At the r2SCAN+U level, rhombohedral Cu6RhF12 (R-3, rhombohedral) shows a principal component of the electric field gradient at the copper site of 9.10 ×10²¹ V/m², a Cu quadrupolar asymmetry parameter ηQ of 0.41, a Cu quadrupolar coupling magnitude of 48.4 MHz, a highest nuclear quadrupole resonance frequency of copper of 24.9 MHz, a principal component of the electric field gradient at the rhodium site of -1.34 ×10²¹ V/m² and a Rh quadrupolar asymmetry parameter ηQ of 0.00.
According to r2SCAN meta-GGA, hexagonal Nb4SnB2As (P-6m2, hexagonal) has a principal component of the electric field gradient at the tin site of -27.7 ×10²¹ V/m², a Sn quadrupolar asymmetry parameter ηQ of 0.00, a principal component of the electric field gradient at the boron site of -0.02 ×10²¹ V/m², a principal component of the electric field gradient at the arsenic site of -4.54 ×10²¹ V/m², an As quadrupolar asymmetry parameter ηQ of 0.00 and an As quadrupolar coupling magnitude of 34.2 MHz.
At the r2SCAN+rVV10 level, rhombohedral BaHf4S8 (R-3m, rhombohedral) shows a principal component of the electric field gradient at the barium site of -9.64 ×10²¹ V/m², a Ba quadrupolar asymmetry parameter ηQ of 0.00, a Ba quadrupolar coupling magnitude of 55.0 MHz and a highest nuclear quadrupole resonance frequency of barium of 27.5 MHz.
According to r2SCAN meta-GGA, SrIrGa4 (Cmcm) has a principal component of the electric field gradient at the strontium site of 3.96 ×10²¹ V/m², a Sr quadrupolar asymmetry parameter ηQ of 0.01, a Sr quadrupolar coupling magnitude of 29.2 MHz and a highest nuclear quadrupole resonance frequency of strontium of 4.87 MHz.